PET-OMat-S (machine-learned potential) predicts that Ti3In5 intermetallic [Pmmm] (remark: without LO-TO splitting) has a top zone-centre optical mode of 244 cm-1.